DFT results

Ru4VZr5 (#123), (101) surface, film 12.7 angstroms in thickness
functional: r2SCAN
work function Φ: 3.6 eV

AlYSi, (110) film, approximately 7 Å thick, indexed in the ordered unit cell, with Cd on the outermost Al sites
functional: HSE06
work function Φ: 3.9 eV

WCu4Al3, (110) film, about 8 Å thick, with Ir for the outermost Al
functional: HSE06
work function Φ: 4.7 eV

CoHfAs (#62), (100) surface, film 9.6 angstroms in thickness
functional: r2SCAN
work function Φ: 4.6 eV

PdIrSi2 (#11), (110) surface, film 8.8 angstroms in thickness
functional: optB86b-vdW
work function Φ: 4.9 eV

MoTa3 (#12), (100) surface, film 9.2 angstroms in thickness
functional: HSE06
work function Φ: 4.8 eV

PdNi2Al3 (P4/mmm), (110) surface, 8.2 Å film
functional: LDA
work function Φ: 5.0 eV

BaIr4Ge6 (I-42m), (001) surface, 4.5 Å film
functional: HSE06
work function Φ: 4.8 eV

In2YBa (#123), (110) surface, film 13.8 angstroms in thickness
functional: r2SCAN+SOC
work function Φ: 3.1 eV

PtMo2Ti3 (#123), (110) surface, film 4.4 angstroms in thickness
functional: r2SCAN
work function Φ: 4.4 eV

Cu2RhSc3 (#164), (10-10) surface, film 11.8 angstroms in thickness
functional: optB88-vdW
work function Φ: 3.5 eV

HfRhPtIn, (100) film, about 8 Å thick, with Ga for the outermost In
functional: HSE06
work function Φ: 4.3 eV

Pt2MnZr, (100) film, ~8 Å thick, outermost Mn replaced by Ti
functional: r2SCAN
remark: doubtful
work function Φ: 4.2 eV

Ca2YZn3 (P4/mmm), (110) surface, 5.0 Å film
functional: HSE06
work function Φ: 3.1 eV

Al4ZnIr5 (#123), (110) surface, film 8.4 angstroms in thickness
functional: PBEsol
work function Φ: 5.1 eV

CoIr (#164), (10-11) surface, film 8.8 angstroms in thickness
functional: HISS
remark: doubtful
work function Φ: 4.5 eV

AlCu2, (10-10) film, ~11 Å slab cut parallel to {211} of the cubic parent structure, with In occupying the outermost Al sites
functional: PBEsol
work function Φ: 4.4 eV

Al5Fe (#51), (001) surface, film 6.9 angstroms in thickness
functional: HSE06
work function Φ: 4.3 eV

ZrHf4C5 (#139), (110) surface, film 9.2 angstroms in thickness
functional: r2SCAN
work function Φ: 4.0 eV

TiSbTe (#71), (100) surface, film 11.1 angstroms in thickness
functional: PBEsol
work function Φ: 4.3 eV

TaCr2MnO8 (#65), (100) surface, film 9.5 angstroms in thickness
functional: r2SCAN
remark: not the ground state
work function Φ: 5.9 eV

AlZnNi4 (#12), (100) surface, film 7.6 angstroms in thickness
functional: HSE06
work function Φ: 4.4 eV

IrRu3 (#59), (100) surface, film 6.4 angstroms in thickness
functional: WC
work function Φ: 5.3 eV

IrNbMg2 (#216), (110) surface, film 4.5 angstroms in thickness
functional: PBEsol
work function Φ: 3.8 eV

Pt2ZnGa2 (P4/mbm), (100) surface, 13.9 Å film
functional: HSE06
work function Φ: 4.9 eV

Al2Cu2Ag3 (#160), (11-20) surface, film 5.6 angstroms in thickness
functional: LDA
work function Φ: 4.4 eV

RuCa2Si2 (#12), (010) surface, film 8.5 angstroms in thickness
functional: optPBE-vdW
work function Φ: 3.6 eV

Hf4GeSi (#124), (101) surface, film 8.1 angstroms in thickness
functional: PBEsol
work function Φ: 3.6 eV

NiPd2Ge4 (#166), (11-20) surface, film 9.6 angstroms in thickness
functional: HISS
work function Φ: 4.8 eV

FeNb2Ta3 (#65), (100) surface, film 9.0 angstroms in thickness
functional: PBEsol
work function Φ: 4.6 eV

L12 Pt3Mn (#221), (311) surface, film 5.8 angstroms in thickness
functional: r2SCAN
work function Φ: 4.9 eV

Rh5Ru4 (#139), (100) surface, film 8.0 angstroms in thickness
functional: optB88-vdW
work function Φ: 4.5 eV